Calculated properties

formula & symmetry & case & functional & remark & result & measured \\
\hline
Ni₅GeSe₂ & I4/mmm & - & r²SCAN & - & shear modulus 33 GPa; Young's modulus 78 GPa & - \\
CrB-type CaSi & Cmcm & - & r2SCAN with the RPA's correction & - & mean energy of a set of vacancies with the RPA's correction 1.37 eV & - \\
V₅Nb₃ & Cmmm & (010) surface, slab: large & r²SCAN & - & adsorption energy of O by r2SCAN -2.857 eV & - \\
rhombohedral GeTe & - & - & vdW-DF3-opt2 & - & density 6.07 g/cm³; energy above competing phases -52 meV/atom & density 6.18 g/cm³ (rhombohedral, 300 K) \\
SnZr₃O₈ & I-42m & - & G0W0 from r2SCAN (with r2SCAN's spin-orbit coupling added) & - & calculated least direct gap by G0W0 with spin-orbit coupling 5.90 eV; calculated excess of the least direct gap over the band gap by G0W0 with spin-orbit coupling 0.12 eV & - \\
TlDy₂N & P6₃/mmc & - & r²SCAN & - & energy of the cheapest swap of two unlike atoms 3.44 eV & - \\
RuSn₈Ga₇F₄₀ & P-1 & - & r²SCAN & - & calculated band gap 0.98 eV & - \\
ThHOCl & P-3m1 & - & HSE06+D3 & - & calculated least direct gap 4.45 eV; calculated band gap with spin-orbit coupling 4.34 eV; density 7.10 g/cm³; energy above competing phases 54 meV/atom & - \\
NbBe3 & R-3m & - & r²SCAN & - & volume 10.5 Å³ per atom & - \\
SO3 & P21/c & - & r2SCAN+rVV10 & - & shear modulus 11 GPa; Young's modulus 28 GPa & - \\
W₁₂Sc₇MnO₄₈ & P1 & - & HSE & - & calculated band gap 3.26 eV & - \\
Ga₈Rh₃Y₃ & Immm & - & r²SCAN & - & shear modulus 56 GPa; Young's modulus 143 GPa & - \\
Ir₆Zr₂B & Fm-3m & - & r²SCAN & - & volume 14.6 Å³ per atom & - \\
Bi₂Pd₃Ca & C2/m & (20-1) surface & the study of adsorption in HSE06 (starting from r2SCAN's structures) & - & adsorption energy of H by HSE06 0.10 eV; adsorption energy of S by HSE06 -1.25 eV; adsorption energy of H less that of S by HSE06 1.35 eV & - \\
foordite Nb₂SnO₆ & - & - & HSE & - & calculated least direct gap 2.78 eV; density 5.69 g/cm³; energy above competing phases -7 meV/atom & - \\
TaSr₂N₃ & C2/c & start: r²SCAN & G0W0 from r2SCAN & - & least direct gap by G0W0 from r2SCAN 3.85 eV; excess of the least direct gap over the band gap by G0W0 from r2SCAN 0.04 eV & - \\
RhAgS₂ & P2₁/m & - & r2SCANh & - & calculated least direct gap 1.89 eV; calculated band gap with spin-orbit coupling 1.56 eV; density 5.93 g/cm³; energy above competing phases -37 meV/atom & - \\
Zr₄SiC₂ & P6₃/mmc & (0001) surface & r²SCAN & - & surface energy 1.64 J/m² & - \\
RuTe7Se32 & P1 & - & r2SCAN+rVV10 & - & formation energy 0.09 eV per atom & - \\
NiAs-type AlP & - & - & r²SCAN & - & calculated band gap 0.00 eV & AlP (F-43m): band gap 2.45 eV (300 K, indirect) \\
Zn₂Au₄Ca & I4/mmm & - & r²SCAN & - & density 12.46 g/cm³; energy above competing phases -4 meV/atom; cohesive energy 3.17 eV/atom; states at Fermi level 0.29 per eV per atom & - \\
sigma-phase PtNb₂ & - & (301) surface & r²SCAN & - & work function 3.86 eV & - \\
rhombohedral BiAlO3 & R3c & (11-20) surface & HSE06, as a correction to r2SCAN+rVV10 & a learned potential puts a cut that couldn't be used 0.36 J/m² lower & ionisation energy by HSE06 6.88 eV; electron affinity by HSE06 at the most stable face 2.78 eV & - \\
Ta₂Ge & Pnma & - & DFT-LDA & - & density 14.81 g/cm³; energy above competing phases 10 meV/atom; states at Fermi level 0.37 per eV per atom & - \\
clinopyroxene MgCaGe₂O₆ & - & - & r²SCAN & - & elongation of the equilibrium shape 1.13; flatness of the equilibrium shape 1.23; share of the equilibrium shape on its main form of face 45 %; mean surface energy of the equilibrium shape 1.038 J/m²; formation energy of a 5 nm particle -2.361 eV per atom; sphericity of the equilibrium shape 0.89 & - \\
A15 IrCr₃ & - & - & r²SCAN & - & bulk modulus 169 GPa & - \\
V₂CP MAX phase & - & - & r²SCAN & - & formation energy -0.78 eV per atom & - \\
ReNb₂B₂ & P4/mbm & (211) surface & r²SCAN & - & surface energy 3.24 J/m² & - \\
AgInW2O8 & P2/c & - & HSE & - & formation energy -1.79 eV per atom & - \\
ZrNF & Pmmn & - & the study of doping limits (r2SCAN, against HSE06's band edges) & - & p-type doping limit above the valence-band top 1.39 eV & - \\
Ta₂Zn₃O₈ & C2/c & - & r2SCAN+rVV10 & - & magnetic moment 0.00 μB per atom & - \\
TiFe₂O₅ & Cmcm & face: (0 1 1) & a search for surface states (r2SCAN+U+rVV10) & - & calculated part of the gap that surface states fill 0.17 eV; calculated reach of filled surface states into the gap 0.14 eV; calculated reach of empty surface states into the gap 0.03 eV & - \\